Computed values

crystal	symmetry	case	method	result
La3ZnGaSe7	P63, #173	V_Zn	DD-RSH-CAM	transition level above valence band (+2/+1) 0.32 eV; transition level below conduction band (+2/+1) 2.37 eV; transition level above valence band (+1/0) 0.34 eV; transition level below conduction band (+1/0) 2.35 eV; transition level above valence band (0/-2) 0.63 eV; transition level below conduction band (0/-2) 2.06 eV
ordered ZnSe0.5S0.5	P-4m2, #115	F_S, Δμ at the growth limit of lowest defect ΔH_f	r2SCAN with HSE06 band edges	formation energy with Fermi level in mid gap 1.03 eV